DFT results

* IrRb4O4 in No. 12: DFT-LDA magnetization M 0.33 Bohr magnetons per atom